First-principles data

* SiF₃-SiH₃ + H₂O₂ + F⁻ in water, oxidation at the Si-Si bond (cluster model of silicon), +3 explicit H2O, [preassociated etchant] = 1 M, stepwise oxidation: B3LYP-D4/C-PCM (remark: this method missed its lab check) Gibbs energy rise at 25 °C (between the two points that set ωB97M-V's barrier) 46.1 kJ/mol
* the aqueous cleavage of the Ge-O bond of GeH(GeH3)2-OH (a cluster model of germanium) by acid hydrolysis with H3O⁺, 3 further explicit waters, etchant at 1 mol/L, associative path: B3LYP-D4/C-PCM (remark: this method missed its lab check; rough, as its top isn't a saddle) Gibbs energy rise at 25 °C (between the two points that set ωB97M-V's barrier) 25.7 kJ/mol
* Si–N bond scission by N(CH₃)₄⁺/OH⁻ in water for the Si(NHSiH₃)₂(NH₂)-NHSiH₃ cluster model of silicon nitride, 3 additional explicit water molecules, 1 M preassociated etchant, associative pathway: B3LYP-D4/C-PCM (remark: this method missed its lab check; ωB97M-V's Si-N barriers are far below those from measured etch rates) Gibbs energy rise at 25 °C (between the two points that set ωB97M-V's barrier) 55.1 kJ/mol
* the aqueous cleavage of the Al-O bond of Al(OH)F(H2O)-OAl(OH)2(H2O) (a cluster model of Al2O3) by HF, 3 further explicit waters, etchant at 1 mol/L, a path on which the metal first binds the new group: B3LYP-D4/C-PCM (remark: this method missed its lab check; the metal has fewer neighbors than in many solids, so may react far more easily than its film; the metal may hold too few waters; ωB97M-V's barriers on metals are below measured ones; forms with a further bridge, which can be much lower, were left out) Gibbs energy rise at 25 °C (between the two points that set ωB97M-V's barrier) 48.1 kJ/mol
* Al–N bond cleavage in Al(OH)F(H₂O)-NHAl(OH)₂(H₂O) (a cluster model of AlN) by HCl in aqueous solution, extra explicit H2O: 3, etchant: 1 mol/L, preassociated, pathway: metal binds incoming ligand first: B3LYP-D4/C-PCM (remark: this method missed its lab check; the metal has fewer neighbors than in many solids, so may react far more easily than its film; the metal may hold too few waters; ωB97M-V's barriers on metals are below measured ones; forms with a further bridge, which can be much lower, were left out) Gibbs energy rise at 25 °C (between the two points that set ωB97M-V's barrier) 81.5 kJ/mol
* Si(SiH₃)₂F-H cluster (silicon model) with its Si-H bond oxidized by H₂O₂ and F⁻ in aqueous solution, +3 explicit H2O, [preassociated etchant] = 1 M, stepwise oxidation: B3LYP-D4/C-PCM (remark: this method missed its lab check) Gibbs energy rise at 25 °C (between the two points that set ωB97M-V's barrier) 61.6 kJ/mol
* the aqueous cleavage of the Si-F bond of Si(OH)3-F by acid hydrolysis with H3O⁺, 1 further explicit water, etchant at 1 mol/L, associative path: B3LYP-D4/C-PCM (remark: this method missed its lab check; with so few waters the barrier may be far off) Gibbs energy rise at 25 °C (between the two points that set ωB97M-V's barrier) 114.3 kJ/mol
* the aqueous cleavage of the Si-Si bond of SiH(OH)-Si on an edge of a ten-atom cage cut from silicon and capped with H, as on a (100) face (a cluster model of silicon) by NH2O⁻, 3 further explicit waters, etchant at 1 mol/L, associative path: B3LYP-D4/C-PCM (remark: this method missed its lab check) Gibbs energy rise at 25 °C (between the two points that set ωB97M-V's barrier) 48.1 kJ/mol
* the aqueous cleavage of the Hf-O bond of Hf(OH)3-OHf(OH)3 (a cluster model of HfO2) by H3PO4, 6 further explicit waters, etchant at 1 mol/L, a path on which the metal first binds the new group: B3LYP-D4/C-PCM (remark: this method missed its lab check; a lower path may exist; rough, as its top isn't a saddle; the metal has fewer neighbors than in many solids, so may react far more easily than its film; the metal may hold too few waters; ωB97M-V's barriers on metals are below measured ones; forms with a further bridge, which can be much lower, were left out) Gibbs energy rise at 25 °C (between the two points that set ωB97M-V's barrier) 45.9 kJ/mol
* HF₂⁻-induced rupture of the Ge–Ge bond in the model germanium cluster GeH₂(OH)-GeH₃ in water with NH₄⁺ present, direct reaction with 1 M pre-associated etchant without forming an adduct, 3 extra explicit solvent waters: B3LYP-D4/C-PCM (remark: this method missed its lab check; ωB97M-V's barriers for Ge and SiGe are far above those from measured etch rates) Gibbs energy rise at 25 °C (between the two points that set ωB97M-V's barrier) 142.7 kJ/mol
* the aqueous cleavage of the Ge-H bond of GeH2(SiH3)-H (a cluster model of SiGe) by HF2⁻ with NH4⁺, 3 further explicit waters, etchant at 1 mol/L, its parts already together, direct path with no adduct: B3LYP-D4/C-PCM (remark: this method missed its lab check; ωB97M-V's barriers for Ge and SiGe are far above those from measured etch rates) Gibbs energy rise at 25 °C (between the two points that set ωB97M-V's barrier) 132.8 kJ/mol
* the aqueous cleavage of the Al-O bond of Al(OH)F(H2O)-OAl(OH)2(H2O) (a cluster model of Al2O3) by HF with H3O⁺, 3 further explicit waters, etchant at 1 mol/L, its parts already together, a path on which the metal first binds the new group: B3LYP-D4/C-PCM (remark: this method missed its lab check; the metal has fewer neighbors than in many solids, so may react far more easily than its film; the metal may hold too few waters; ωB97M-V's barriers on metals are below measured ones; forms with a further bridge, which can be much lower, were left out) Gibbs energy rise at 25 °C (between the two points that set ωB97M-V's barrier) 20.7 kJ/mol
* HF-induced Si–N bond scission at the Si(OH)₂-NH unit of the silicon nitride model ring Si(OH)₂NH(SiH₂NH) in water, 3 additional explicit water molecules, 1 M etchant, direct pathway without adduct formation: B3LYP-D4/C-PCM (remark: this method missed its lab check; ωB97M-V's Si-N barriers are far below those from measured etch rates) Gibbs energy rise at 25 °C (between the two points that set ωB97M-V's barrier) 26.1 kJ/mol
* H₃PO₄-promoted aqueous hydrolysis of Si(OH)₃-H at the Si-H bond, 3 additional explicit H₂O, etchant at 1 mol L⁻¹, associative reaction path: B3LYP-D4/C-PCM (remark: this method missed its lab check) Gibbs energy rise at 25 °C (between the two points that set ωB97M-V's barrier) 107.9 kJ/mol
* H₃PO₄-mediated Si–N bond cleavage in the SiF₃-N(SiH₃)₂ cluster model of SiN_x in water, 1 extra explicit H2O, 1 M etchant, associative mechanism: B3LYP-D4/C-PCM (remark: this method missed its lab check; ωB97M-V's Si-N barriers are far below those from measured etch rates) Gibbs energy rise at 25 °C (between the two points that set ωB97M-V's barrier) 37.5 kJ/mol
* the aqueous oxidation of the Ge-Si bond of GeH2F-SiH3 (a cluster model of SiGe) by H2O2, 3 further explicit waters, etchant at 1 mol/L, multistep oxidation: B3LYP-D4/C-PCM (remark: this method missed its lab check; ωB97M-V's barriers for Ge and SiGe are far above those from measured etch rates) Gibbs energy rise at 25 °C (between the two points that set ωB97M-V's barrier) 108.3 kJ/mol
* oxidation of the Si-H bond of Si(OSiH₃)₂(SiH₃)-H by ClO⁻ in aqueous solution, Si(OSiH₃)₂(SiH₃)-H modelling native SiOx on Si, 3 additional explicit water molecules, 1 M etchant, stepwise oxidation: B3LYP-D4/C-PCM (remark: this method missed its lab check; only the oxidant's O transfer was searched, and its Cl transfer may be much faster) Gibbs energy rise at 25 °C (between the two points that set ωB97M-V's barrier) 60.0 kJ/mol
* hydrolytic Si–N scission by the acid H₃O⁺(aq) in a Si(NH₂)₃-NH₂ cluster representing silicon nitride, 4 additional explicit H₂O, etchant at 1 mol L⁻¹, associative reaction path: B3LYP-D4/C-PCM (remark: this method missed its lab check; ωB97M-V's Si-N barriers are far below those from measured etch rates) Gibbs energy rise at 25 °C (between the two points that set ωB97M-V's barrier) 25.1 kJ/mol
* aqueous-phase hydrolysis of the In-N linkage by H₃O⁺ in the In(OH)₂(H₂O)-NH₂ cluster representing InN, hydrolytic pathway, 1 M etchant, 3 added explicit waters: B3LYP-D4/C-PCM (remark: this method missed its lab check; the metal has fewer neighbors than in many solids, so may react far more easily than its film; the metal may hold too few waters; ωB97M-V's barriers on metals are below measured ones) Gibbs energy rise at 25 °C (between the two points that set ωB97M-V's barrier) 56.3 kJ/mol
* wet-etch step in which HF₂⁻(aq) breaks the Si-Si bond of Si(SiH₃)(SnH₃)(OH)-SiH₃ (cluster model of SiGeSn), 3 additional explicit H₂O, etchant at 1 mol L⁻¹, associative reaction path: B3LYP-D4/C-PCM (remark: this method missed its lab check) Gibbs energy rise at 25 °C (between the two points that set ωB97M-V's barrier) 85.7 kJ/mol
* aqueous reaction Hf(OSiH₃)₂(OH)-OSiH₃ + HCl (Hf–O cleavage, Hf silicate cluster model), extra explicit H2O: 3, etchant: 1 mol/L, preassociated, pathway: metal binds incoming ligand first: B3LYP-D4/C-PCM (remark: this method missed its lab check; the metal has fewer neighbors than in many solids, so may react far more easily than its film; the metal may hold too few waters; ωB97M-V's barriers on metals are below measured ones; forms with a further bridge, which can be much lower, were left out) Gibbs energy rise at 25 °C (between the two points that set ωB97M-V's barrier) 81.1 kJ/mol
* aqueous oxidation of the Si-As bond of SiF3-AsH2 (a cluster model of arsenic-doped silicon) by H2O2, 3 additional explicit water molecules, 1 M etchant, stepwise oxidation: B3LYP-D4/C-PCM (remark: this method missed its lab check) Gibbs energy rise at 25 °C (between the two points that set ωB97M-V's barrier) 51.8 kJ/mol
* the aqueous cleavage of the Ga-N bond of GaCl2(H2O)-NHGa(OH)2(H2O) (a cluster model of GaN) by HF2⁻, 3 further explicit waters, etchant at 1 mol/L, a path on which the metal first binds the new group: B3LYP-D4/C-PCM (remark: this method missed its lab check; the metal has fewer neighbors than in many solids, so may react far more easily than its film; the metal may hold too few waters; ωB97M-V's barriers on metals are below measured ones; forms with a further bridge, which can be much lower, were left out) Gibbs energy rise at 25 °C (between the two points that set ωB97M-V's barrier) 57.8 kJ/mol
* the aqueous cleavage of the Si-O bond of Si(CH3)(OH)2-OSiH3 (a cluster model of a low-k organosilicate) by H3PO4, 6 further explicit waters, etchant at 1 mol/L, associative path: B3LYP-D4/C-PCM (remark: this method missed its lab check) Gibbs energy rise at 25 °C (between the two points that set ωB97M-V's barrier) 75.2 kJ/mol